Computed values

Within RPBE ΔSCF on r2SCAN+rVV10 geometries, a Cl atom (in Cl2HSi; bonded to Si; one of 2 alike) of reacted SiHCl3 (split into Cl2HSi (on O) and Cl (on Mo)) on Mo(110), with half a layer of O in threefold hollows (2×1) (coverage 0.89 per nm²) (remark: its lab check passed, but had no case like this; other products may be lower) is found to have a binding energy of the Cl 2p3/2 photoemission line (zero at the Fermi level, calibrated using one measured line) of 200.25 eV.
Within PBEsol ΔSCF on r2SCAN+rVV10 geometries, a Cl atom (in CHCl2HfO2; bonded to Hf; one of 2 alike) of the adsorbed product of the step O-HfCl3* + HCOOH → O-HfCl2(O2CH)* + HCl (earlier: HfCl4 binds at O-H and loses Cl as HCl) on α-cristobalite SiO2(101) with 4.9 single silanols per nm² (coverage 0.61 per nm²) (remark: its lab check passed, but had no case like this; the product may have lower forms) is found to have a binding energy Eb of the chlorine 2p3/2 level with respect to the vacuum level of the surface without adsorbates (calibrated to one measured line) of 204.82 eV.
Within r2SCAN ΔSCF on r2SCAN+rVV10 geometries, a Cl atom (bonded to Ga; accepting 2 H bonds from O; one of 3 alike) of intact adsorbed GaCl3 on hydroxylated α-Al2O3(0001), with 15.3 bridging OH per nm² (coverage 0.73 per nm²) (remark: its lab check passed, but had no case like this) is found to have a binding energy Eb of the chlorine 2p3/2 level with respect to the vacuum level of the surface without adsorbates (calibrated to one measured line) of 203.74 eV.
A Cl atom (bonded to 3 W of the surface; one of 3 alike) of reacted MoCl5 (split into Cl2Mo (on W) and 3 × Cl (on W)) on pristine W(110) (coverage 0.88 per nm²) was studied in r2SCAN ΔSCF on r2SCAN+rVV10 geometries (remark: its lab check passed, but had no case like this; other products may be lower), where its binding energy of the Cl 2p3/2 photoemission line (zero at the Fermi level, calibrated using one measured line) equals 199.45 eV.
A Cl atom (bonded to Ga) of intact adsorbed GaCl3 on bare a-InGaZnO4 (coverage 0.86 per nm²) was studied in r2SCAN ΔSCF on r2SCAN+rVV10 geometries (remark: its lab check passed, but had no case like this; one small patch, and a learned potential made the glass; partly dissociated, with a bond stretched by over 18%), where its binding energy Eb of the chlorine 2p3/2 level with respect to the vacuum level of the surface without adsorbates (calibrated to one measured line) equals 204.30 eV.
A Cl atom (bonded to Si and Co of the surface) of reacted SiMeCl3 (split into CH3Cl2Si (on Co and Si) and Cl (on Co and Si)) on bare CoSi2(111), ending in a Si-Co-Si trilayer (coverage 0.91 per nm²) was studied in RPBE ΔSCF on r2SCAN+rVV10 geometries (remark: its lab check passed, but had no case like this; other products may be lower), where its binding energy of the Cl 2p3/2 photoemission line (zero at the Fermi level, calibrated using one measured line) equals 198.88 eV.
Within r2SCAN ΔSCF on r2SCAN+rVV10 geometries, a Cl atom (in Cl3Hf; bonded to Hf, and to 2 La of the surface) of the adsorbed product of the step HfCl4 → HfCl3* + Cl* on La2O3(0001) (hexagonal phase, clean surface) (coverage 0.83 per nm²) (remark: its lab check passed, but had no case like this; the product may have lower forms; a little less sure, as it converged slowly) is found to have a binding energy Eb of the chlorine 2p3/2 level with respect to the vacuum level of the surface without adsorbates (calibrated to one measured line) of 203.23 eV.
Within r2SCAN ΔSCF on r2SCAN+rVV10 geometries, a Cl atom (bonded to Zr of the surface) of reacted HCl (split into Cl (on Zr) and H (on O)) on clean monoclinic ZrO2(-111) surface (coverage 0.75 per nm²) (remark: its lab check passed, but had no case like this; other products may be lower) is found to have a binding energy Eb of the chlorine 2p3/2 level with respect to the vacuum level of the surface without adsorbates (calibrated to one measured line) of 203.24 eV.
A Cl atom (bonded to Al and 2 Ni of the surface) of reacted GaCl3 (split into Cl2Ga (on Al and Ni) and Cl (on Al and Ni)) on bare NiAl(110) (coverage 1.08 per nm²) was studied in r2SCAN ΔSCF on r2SCAN+rVV10 geometries (remark: its lab check passed, but had no case like this; other products may be lower), where its binding energy of the Cl 2p3/2 photoemission line (zero at the Fermi level, calibrated using one measured line) equals 198.90 eV.
A Cl atom (bonded to 3 Ir of the surface) of reacted MoOCl4 (split into Cl3MoO (on Ir) and Cl (on Ir)) on bare Ir(111) (coverage 0.98 per nm²) was studied in PBEsol ΔSCF on r2SCAN+rVV10 geometries (remark: its lab check passed, but had no case like this; other products may be lower), where its binding energy of the Cl 2p3/2 photoemission line (zero at the Fermi level, calibrated using one measured line) equals 198.86 eV.
A Cl atom (bonded to Mo) of intact adsorbed MoO2Cl2 on hydroxylated (-111) face of monoclinic-phase HfO2 bearing 2.3 terminal and 2.3 bridging OH groups per square nanometer (coverage 0.76 per nm²) was studied in HSE06 ΔSCF on r2SCAN+rVV10 geometries (remark: its lab check passed, but had no case like this), where its binding energy Eb of the chlorine 2p3/2 level with respect to the vacuum level of the surface without adsorbates (calibrated to one measured line) equals 204.11 eV.
A Cl atom (bonded to Si, and to Ru of the surface) of intact adsorbed SiH3Cl on bare RuAl(110) (coverage 1.00 per nm²) was studied in r2SCAN ΔSCF on r2SCAN+rVV10 geometries (remark: its lab check passed, but had no case like this; at best metastable, as a reacted form is lower), where its binding energy of the Cl 2p3/2 photoemission line (zero at the Fermi level, calibrated using one measured line) equals 200.26 eV.
Within RPBE ΔSCF on r2SCAN+rVV10 geometries, a Cl atom (in Cl5W; bonded to W, and to Rh of the surface; one of 3 alike) of reacted WCl6 (split into Cl5W (on Rh) and Cl (on Rh)) on pristine Rh(111) (coverage 1.01 per nm²) (remark: its lab check passed, but had no case like this; other products may be lower) is found to have a binding energy of the Cl 2p3/2 photoemission line (zero at the Fermi level, calibrated using one measured line) of 198.61 eV.
A Cl atom (in Cl3Hf; bonded to Hf; one of 3 alike) of the adsorbed product of the step Si-H* + HfCl4 → Si-HfCl3* + HCl on Si(100)-(2×1), with one H on each dimer atom (coverage 0.85 per nm²) was studied in PBEsol ΔSCF on r2SCAN+rVV10 geometries (remark: its lab check passed, but had no case like this; the product may have lower forms; less sure, as electrons probably drifted into a level that the hole pulls down), where its binding energy Eb of the chlorine 2p3/2 level with respect to the vacuum level of the surface without adsorbates (calibrated to one measured line) equals 204.39 eV.
Within r2SCAN ΔSCF on r2SCAN+rVV10 geometries, a Cl atom (in Cl3OW; bonded to W, and to Ru of the surface) of reacted WOCl4 (split into Cl3OW (on Ru) and Cl (on Ru)) on pristine Ru(0001) (coverage 0.99 per nm²) (remark: its lab check passed, but had no case like this; other products may be lower) is found to have a binding energy of the Cl 2p3/2 photoemission line (zero at the Fermi level, calibrated using one measured line) of 199.09 eV.
A Cl atom (bonded to Sn, and to Ni of the surface) of intact adsorbed SnCl4 on NiSi(010) (clean surface, Pnma indexing, b = shortest axis) (coverage 0.89 per nm²) was studied in r2SCAN ΔSCF on r2SCAN+rVV10 geometries (remark: its lab check passed, but had no case like this; the thin slab distorts; the surface is metastable, as it has a lower form; partly dissociated, with a bond stretched by over 18%; at best metastable, as a reacted form is lower), where its binding energy of the Cl 2p3/2 photoemission line (zero at the Fermi level, calibrated using one measured line) equals 198.58 eV.